Relaxed structures from a DFT study of HCO adsorbed on Ru(0001) precovered with 1.9 chd per nm²

They can include metastable forms and reference structures, such as a clean host or a free molecule. Learned potentials proposed many of the starting structures, and made any amorphous part.

A slab (C19H25ORu100), relaxed in rev-vdW-DF2 with the first 50 atoms held:
145
Lattice="13.5531 0 0 -6.7765 11.7373 0 0 0 22.5" pbc="T T F"
Ru 0 1.565 6
Ru 2.711 1.565 6
Ru 5.421 1.565 6
Ru 8.132 1.565 6
Ru 10.842 1.565 6
Ru -1.355 3.912 6
Ru 1.355 3.912 6
Ru 4.066 3.912 6
Ru 6.777 3.912 6
Ru 9.487 3.912 6
Ru -2.711 6.26 6
Ru 0 6.26 6
Ru 2.711 6.26 6
Ru 5.421 6.26 6
Ru 8.132 6.26 6
Ru -4.066 8.607 6
Ru -1.355 8.607 6
Ru 1.355 8.607 6
Ru 4.066 8.607 6
Ru 6.776 8.607 6
Ru -5.421 10.955 6
Ru -2.711 10.955 6
Ru 0 10.955 6
Ru 2.711 10.955 6
Ru 5.421 10.955 6
Ru 1.355 0.782 8.138
Ru 4.066 0.782 8.138
Ru 6.777 0.782 8.138
Ru 9.487 0.782 8.138
Ru 12.198 0.782 8.138
Ru 0 3.13 8.138
Ru 2.711 3.13 8.138
Ru 5.421 3.13 8.138
Ru 8.132 3.13 8.138
Ru 10.843 3.13 8.138
Ru -1.355 5.477 8.138
Ru 1.355 5.477 8.138
Ru 4.066 5.477 8.138
Ru 6.777 5.477 8.138
Ru 9.487 5.477 8.138
Ru -2.711 7.825 8.138
Ru 0 7.825 8.138
Ru 2.711 7.825 8.138
Ru 5.421 7.825 8.138
Ru 8.132 7.825 8.138
Ru -4.066 10.172 8.138
Ru -1.355 10.172 8.138
Ru 1.355 10.172 8.138
Ru 4.066 10.172 8.138
Ru 6.777 10.172 8.138
Ru 10.849 1.556 10.245
Ru -0.001 1.554 10.292
Ru 2.709 1.56 10.262
Ru 5.415 1.568 10.259
Ru 8.146 1.568 10.284
Ru -1.354 3.917 10.286
Ru 1.354 3.914 10.277
Ru 4.06 3.905 10.284
Ru 6.782 3.904 10.277
Ru 9.489 3.916 10.26
Ru -2.709 6.252 10.261
Ru 0.015 6.26 10.282
Ru 2.715 6.259 10.265
Ru 5.423 6.267 10.279
Ru 8.134 6.266 10.259
Ru -4.069 8.602 10.269
Ru -1.353 8.601 10.267
Ru 1.351 8.609 10.256
Ru 4.083 8.61 10.261
Ru 6.777 8.602 10.253
Ru -5.415 10.951 10.289
Ru -2.719 10.965 10.259
Ru -0.008 10.957 10.284
Ru 2.709 10.951 10.285
Ru 5.415 10.952 10.284
Ru 1.34 0.788 12.344
Ru 6.793 0.79 12.316
Ru 9.483 0.774 12.322
Ru 12.21 0.807 12.326
Ru 0.012 3.09 12.335
Ru 2.704 3.133 12.34
Ru 5.39 3.138 12.324
Ru 4.071 5.424 12.328
Ru 6.781 5.473 12.329
Ru -2.74 7.824 12.315
Ru 2.747 7.829 12.341
Ru 8.118 7.802 12.32
Ru -1.365 10.196 12.343
Ru 1.338 10.206 12.324
Ru 6.764 10.165 12.328
Ru 4.128 0.798 12.388
Ru 8.108 3.123 12.396
Ru 10.845 3.153 12.389
Ru 1.389 5.435 12.417
Ru -1.307 5.451 12.376
Ru 9.548 5.504 12.374
Ru 0.013 7.839 12.367
Ru 5.411 7.768 12.389
Ru -4.089 10.155 12.389
Ru 4.07 10.202 12.393
C 0.087 5.82 13.985
H 6.972 5.303 14.342
O -0.125 7.098 14.284
C 4.751 0.295 14.446
C 3.278 7.959 14.433
H 6.393 10.053 14.399
C -1.707 10.574 14.441
H 1.676 0.473 14.459
C 9.219 2.798 14.493
C 10.363 3.684 14.457
C 10.028 5.139 14.474
C 4.696 7.495 14.45
C 3.107 9.393 14.465
C -2.858 9.702 14.455
C 7.869 3.283 14.57
C -4.198 10.207 14.572
C 4.215 10.298 14.576
H 5.655 0.884 14.697
H 9.394 1.737 14.726
H 4.747 6.421 14.706
H -2.686 8.629 14.655
H 2.095 9.786 14.665
H -2.645 5.742 14.751
H 7.133 2.534 14.884
H 0.063 5.146 14.868
H 2.506 7.36 14.936
H -4.936 9.452 14.868
H 3.949 11.318 14.879
H 11.261 3.342 14.992
H -0.812 10.212 14.965
C 7.593 4.689 15.071
C 5.549 9.806 15.112
C -4.441 11.596 15.14
C 3.62 0.641 15.422
H 3.417 1.723 15.423
C 8.861 5.47 15.405
H 8.655 6.554 15.401
H 6.606 7.931 15.417
C 5.569 8.307 15.413
H 6.918 4.641 15.946
H 5.818 10.387 16.015
H -5.047 11.512 16.062
H 3.972 0.373 16.441
H 9.165 5.204 16.44
H 5.168 8.158 16.438

A slab (C19H25ORu100), relaxed in rev-vdW-DF2 with the first 50 atoms held:
145
Lattice="13.5531 0 0 -6.7765 11.7373 0 0 0 22.5" pbc="T T F"
Ru 0 1.565 6
Ru 2.711 1.565 6
Ru 5.421 1.565 6
Ru 8.132 1.565 6
Ru 10.842 1.565 6
Ru -1.355 3.912 6
Ru 1.355 3.912 6
Ru 4.066 3.912 6
Ru 6.777 3.912 6
Ru 9.487 3.912 6
Ru -2.711 6.26 6
Ru 0 6.26 6
Ru 2.711 6.26 6
Ru 5.421 6.26 6
Ru 8.132 6.26 6
Ru -4.066 8.607 6
Ru -1.355 8.607 6
Ru 1.355 8.607 6
Ru 4.066 8.607 6
Ru 6.776 8.607 6
Ru -5.421 10.955 6
Ru -2.711 10.955 6
Ru 0 10.955 6
Ru 2.711 10.955 6
Ru 5.421 10.955 6
Ru 1.355 0.782 8.138
Ru 4.066 0.782 8.138
Ru 6.777 0.782 8.138
Ru 9.487 0.782 8.138
Ru 12.198 0.782 8.138
Ru 0 3.13 8.138
Ru 2.711 3.13 8.138
Ru 5.421 3.13 8.138
Ru 8.132 3.13 8.138
Ru 10.843 3.13 8.138
Ru -1.355 5.477 8.138
Ru 1.355 5.477 8.138
Ru 4.066 5.477 8.138
Ru 6.777 5.477 8.138
Ru 9.487 5.477 8.138
Ru -2.711 7.825 8.138
Ru 0 7.825 8.138
Ru 2.711 7.825 8.138
Ru 5.421 7.825 8.138
Ru 8.132 7.825 8.138
Ru -4.066 10.172 8.138
Ru -1.355 10.172 8.138
Ru 1.355 10.172 8.138
Ru 4.066 10.172 8.138
Ru 6.777 10.172 8.138
Ru -1.34 3.91 10.227
Ru -2.722 10.954 10.249
Ru 0 1.568 10.254
Ru 2.711 1.571 10.284
Ru 5.443 1.556 10.279
Ru 8.124 1.557 10.28
Ru 10.852 1.567 10.275
Ru 1.354 3.922 10.264
Ru 4.065 3.907 10.257
Ru 6.768 3.913 10.25
Ru 9.495 3.925 10.279
Ru 2.711 6.247 10.283
Ru -2.71 6.257 10.268
Ru -0.004 6.256 10.269
Ru 5.412 6.254 10.281
Ru 8.135 6.258 10.282
Ru -4.069 8.624 10.268
Ru -1.361 8.615 10.29
Ru 1.349 8.616 10.274
Ru 4.072 8.607 10.277
Ru 6.775 8.614 10.286
Ru 0.002 10.945 10.263
Ru -5.438 10.95 10.292
Ru 2.713 10.957 10.274
Ru 5.414 10.963 10.259
Ru 1.358 0.818 12.321
Ru 4.058 0.793 12.315
Ru 9.514 0.842 12.305
Ru 2.727 3.143 12.332
Ru 5.472 3.127 12.31
Ru 8.144 3.147 12.326
Ru 10.831 3.145 12.311
Ru -0.019 3.159 12.305
Ru 9.453 5.448 12.343
Ru 6.8 5.47 12.328
Ru 0.001 7.822 12.299
Ru 5.456 7.776 12.317
Ru 8.119 7.811 12.322
Ru 2.731 7.85 12.322
Ru -4.068 10.162 12.318
Ru 1.411 10.183 12.347
Ru 4.068 10.155 12.339
Ru 6.825 0.787 12.44
Ru -1.396 5.475 12.442
Ru 4.094 5.452 12.441
Ru -2.733 7.819 12.362
Ru 6.767 10.137 12.447
Ru 12.198 0.845 12.481
Ru 1.331 5.54 12.481
Ru -1.387 10.16 12.458
H 3.883 0.911 14.241
C -2.006 6.083 14.222
H 2.751 8.127 14.227
H 1.524 0.96 14.251
C 5.42 10.474 14.339
C 0.398 11.121 14.325
C 3.045 4.479 14.38
O -2.507 7.244 14.421
C 11.83 0.144 14.51
H 3.233 3.394 14.526
C 1.672 4.935 14.539
H 4.609 9.73 14.497
C -0.668 10.137 14.501
H 1.446 10.748 14.45
C 6.93 0.778 14.613
C 12.851 1.142 14.595
C 4.144 5.391 14.613
C 1.402 6.341 14.58
C 6.776 10.051 14.62
C -2.026 10.581 14.573
H -0.403 9.131 14.84
H 10.816 0.368 14.855
H 7.807 1.369 14.9
H 0.919 4.213 14.871
H 5.093 4.923 14.897
H 0.405 6.62 14.934
H 6.898 9.001 14.912
H -2.746 9.833 14.92
C 4.462 0.276 14.996
C 0.703 0.735 15.012
H -1.026 2.122 14.959
C 2.504 7.303 14.985
H -1.898 5.462 15.145
C 5.693 1.072 15.433
H 5.471 2.152 15.414
C 3.808 6.629 15.416
H 4.642 7.35 15.371
H -4.894 10.699 15.441
C -5.95 11.011 15.446
H 3.723 0.256 15.819
H 1.033 1.401 15.833
H 2.122 7.944 15.803
H 5.915 0.812 16.489
H 3.706 6.328 16.48
H -6.295 10.934 16.499

A slab (C19H25ORu100), relaxed in rev-vdW-DF2 with the first 50 atoms held:
145
Lattice="13.5531 0 0 -6.7765 11.7373 0 0 0 22.5" pbc="T T F"
Ru 0 1.565 6
Ru 2.711 1.565 6
Ru 5.421 1.565 6
Ru 8.132 1.565 6
Ru 10.842 1.565 6
Ru -1.355 3.912 6
Ru 1.355 3.912 6
Ru 4.066 3.912 6
Ru 6.777 3.912 6
Ru 9.487 3.912 6
Ru -2.711 6.26 6
Ru 0 6.26 6
Ru 2.711 6.26 6
Ru 5.421 6.26 6
Ru 8.132 6.26 6
Ru -4.066 8.607 6
Ru -1.355 8.607 6
Ru 1.355 8.607 6
Ru 4.066 8.607 6
Ru 6.776 8.607 6
Ru -5.421 10.955 6
Ru -2.711 10.955 6
Ru 0 10.955 6
Ru 2.711 10.955 6
Ru 5.421 10.955 6
Ru 1.355 0.782 8.138
Ru 4.066 0.782 8.138
Ru 6.777 0.782 8.138
Ru 9.487 0.782 8.138
Ru 12.198 0.782 8.138
Ru 0 3.13 8.138
Ru 2.711 3.13 8.138
Ru 5.421 3.13 8.138
Ru 8.132 3.13 8.138
Ru 10.843 3.13 8.138
Ru -1.355 5.477 8.138
Ru 1.355 5.477 8.138
Ru 4.066 5.477 8.138
Ru 6.777 5.477 8.138
Ru 9.487 5.477 8.138
Ru -2.711 7.825 8.138
Ru 0 7.825 8.138
Ru 2.711 7.825 8.138
Ru 5.421 7.825 8.138
Ru 8.132 7.825 8.138
Ru -4.066 10.172 8.138
Ru -1.355 10.172 8.138
Ru 1.355 10.172 8.138
Ru 4.066 10.172 8.138
Ru 6.777 10.172 8.138
Ru 4.059 3.919 10.245
Ru -4.073 8.613 10.248
Ru 2.704 10.947 10.244
Ru -0.012 1.552 10.281
Ru 2.715 1.571 10.259
Ru 5.424 1.558 10.258
Ru 8.125 1.559 10.276
Ru 10.86 1.551 10.284
Ru -1.35 3.919 10.259
Ru 1.35 3.921 10.29
Ru 6.774 3.914 10.28
Ru 9.502 3.925 10.287
Ru -2.718 6.255 10.281
Ru -0.005 6.257 10.278
Ru 2.705 6.261 10.267
Ru 5.422 6.258 10.28
Ru 8.128 6.267 10.267
Ru -1.345 8.606 10.294
Ru 1.362 8.603 10.272
Ru 4.073 8.616 10.287
Ru 6.783 8.601 10.277
Ru 5.42 10.943 10.261
Ru -5.418 10.95 10.253
Ru -2.71 10.961 10.274
Ru 0.006 10.954 10.265
Ru 1.378 0.809 12.299
Ru 9.482 0.783 12.321
Ru 0.02 3.101 12.325
Ru 8.176 3.095 12.299
Ru 10.859 3.136 12.327
Ru 2.681 3.157 12.326
Ru 4.056 5.49 12.332
Ru 2.729 7.812 12.326
Ru 5.388 7.794 12.316
Ru -2.721 7.864 12.316
Ru -4.086 10.175 12.3
Ru -1.341 10.185 12.329
Ru 1.344 10.164 12.319
Ru 6.821 10.194 12.343
Ru 4.04 0.762 12.381
Ru 6.797 0.819 12.38
Ru 12.241 0.785 12.437
Ru 5.43 3.117 12.355
Ru -1.342 5.409 12.407
Ru 1.385 5.439 12.42
Ru 9.495 5.435 12.446
Ru 6.759 5.457 12.351
Ru 0.015 7.862 12.387
Ru 8.117 7.87 12.48
Ru 4.028 10.142 12.47
C 0.029 5.835 13.974
H 9.355 0.951 14.238
H -2.454 7.891 14.217
C 8.135 5.804 14.324
O -0.043 7.117 14.307
C 5.839 11.127 14.313
C 5.559 2.541 14.439
H -1.514 10.528 14.415
H 6.883 10.75 14.444
C 6.656 1.527 14.456
C 4.223 1.989 14.453
H 7.294 5.081 14.454
C 7.805 7.216 14.519
C 4.764 10.155 14.51
C 3.977 0.578 14.555
C 12.388 0.791 14.603
C 9.471 5.34 14.625
C -4.695 8.182 14.581
C 3.414 10.613 14.588
H 7.608 2.018 14.732
H 3.384 2.676 14.652
H 2.95 0.314 14.838
H 0.059 5.146 14.846
H -0.277 1.366 14.888
H 9.556 4.287 14.919
H 6.804 7.456 14.89
H 5.029 9.153 14.86
H 2.677 9.885 14.944
C 9.921 0.314 14.996
H 5.691 3.481 14.995
C -3.297 7.734 14.974
H -4.975 9.172 14.955
C -1.728 11.395 15.112
C 6.364 0.37 15.421
C 11.16 1.095 15.431
H 10.948 2.177 15.415
H 0.406 11.371 15.425
H -2.189 5.945 15.482
C -3.234 6.283 15.451
H 9.18 0.311 15.815
H -2.922 8.408 15.766
H -2.11 10.89 16.02
H 6.299 0.793 16.446
H 11.383 0.83 16.485
H 9.94 6.252 16.495

A slab (C19H25ORu100), relaxed in rev-vdW-DF2 with the first 50 atoms held:
145
Lattice="13.5531 0 0 -6.7765 11.7373 0 0 0 22.5" pbc="T T F"
Ru 0 1.565 6
Ru 2.711 1.565 6
Ru 5.421 1.565 6
Ru 8.132 1.565 6
Ru 10.842 1.565 6
Ru -1.355 3.912 6
Ru 1.355 3.912 6
Ru 4.066 3.912 6
Ru 6.777 3.912 6
Ru 9.487 3.912 6
Ru -2.711 6.26 6
Ru 0 6.26 6
Ru 2.711 6.26 6
Ru 5.421 6.26 6
Ru 8.132 6.26 6
Ru -4.066 8.607 6
Ru -1.355 8.607 6
Ru 1.355 8.607 6
Ru 4.066 8.607 6
Ru 6.776 8.607 6
Ru -5.421 10.955 6
Ru -2.711 10.955 6
Ru 0 10.955 6
Ru 2.711 10.955 6
Ru 5.421 10.955 6
Ru 1.355 0.782 8.138
Ru 4.066 0.782 8.138
Ru 6.777 0.782 8.138
Ru 9.487 0.782 8.138
Ru 12.198 0.782 8.138
Ru 0 3.13 8.138
Ru 2.711 3.13 8.138
Ru 5.421 3.13 8.138
Ru 8.132 3.13 8.138
Ru 10.843 3.13 8.138
Ru -1.355 5.477 8.138
Ru 1.355 5.477 8.138
Ru 4.066 5.477 8.138
Ru 6.777 5.477 8.138
Ru 9.487 5.477 8.138
Ru -2.711 7.825 8.138
Ru 0 7.825 8.138
Ru 2.711 7.825 8.138
Ru 5.421 7.825 8.138
Ru 8.132 7.825 8.138
Ru -4.066 10.172 8.138
Ru -1.355 10.172 8.138
Ru 1.355 10.172 8.138
Ru 4.066 10.172 8.138
Ru 6.777 10.172 8.138
Ru 4.069 3.911 10.248
Ru -0.006 1.562 10.26
Ru 2.707 1.566 10.258
Ru 5.42 1.571 10.277
Ru 8.134 1.563 10.279
Ru 10.844 1.567 10.284
Ru -1.359 3.916 10.289
Ru 1.356 3.897 10.293
Ru 6.775 3.923 10.288
Ru 9.49 3.919 10.264
Ru -2.718 6.251 10.261
Ru 0.001 6.261 10.276
Ru 2.717 6.263 10.272
Ru 5.42 6.272 10.265
Ru 8.133 6.257 10.262
Ru -4.077 8.604 10.284
Ru -1.356 8.612 10.265
Ru 1.364 8.61 10.26
Ru 4.061 8.607 10.271
Ru 6.768 8.614 10.261
Ru 2.707 10.948 10.272
Ru -5.425 10.952 10.256
Ru -2.714 10.963 10.29
Ru -0.005 10.958 10.254
Ru 5.424 10.951 10.284
Ru 12.191 0.736 12.331
Ru 6.792 0.805 12.317
Ru 9.502 0.795 12.344
Ru 5.435 3.126 12.319
Ru 1.396 5.46 12.318
Ru 4.052 5.465 12.315
Ru -2.677 7.829 12.315
Ru 5.394 7.842 12.329
Ru -4.065 10.167 12.334
Ru -1.363 10.167 12.316
Ru 4.088 10.182 12.34
Ru 6.766 10.189 12.329
Ru 1.307 0.805 12.374
Ru 4.091 0.763 12.39
Ru -0.012 3.117 12.38
Ru 2.691 3.108 12.39
Ru 8.11 3.101 12.352
Ru 10.833 3.131 12.428
Ru -1.368 5.512 12.389
Ru 6.742 5.47 12.388
Ru 9.492 5.534 12.383
Ru 0.023 7.808 12.356
Ru 2.703 7.758 12.383
Ru 8.14 7.816 12.362
Ru 1.356 10.204 12.39
H 9.516 2.316 13.472
C -1.363 3.933 13.789
C 1.985 7.46 14.445
C 0.571 7.932 14.444
H 3.713 10.009 14.429
H -3.907 10.448 14.352
C 1.401 1.41 14.478
C 3.821 1.942 14.49
C 2.469 2.451 14.469
H 7.81 3.535 14.542
C 9.365 6.227 14.473
C 6.954 6.784 14.453
C 8.311 7.28 14.452
C 0.411 9.37 14.465
C 4.112 0.535 14.561
C 6.654 5.384 14.571
H 6.14 7.507 14.637
C 1.528 10.267 14.572
H 4.637 2.644 14.718
H 2.033 6.383 14.699
H -3.201 6.66 14.723
H -0.597 9.766 14.676
H 0.431 1.845 14.762
H 5.611 5.173 14.844
H 5.14 0.307 14.869
H 1.272 11.289 14.872
H 2.288 3.396 15.001
O -1.256 3.998 14.99
H -0.186 7.341 14.979
H 8.487 8.232 14.973
C 2.853 9.763 15.121
C -3.718 11.306 15.077
C 7.677 4.443 15.187
C 1.727 0.238 15.405
H 9.834 4.331 15.449
C 9.039 5.09 15.446
H 3.896 7.88 15.423
C 2.863 8.262 15.414
H -5.865 11.234 15.397
H 3.108 10.336 16.032
H -3.322 10.767 15.959
H 7.268 4.034 16.13
H 1.789 0.639 16.439
H 2.454 8.106 16.435
H 9.024 5.537 16.462
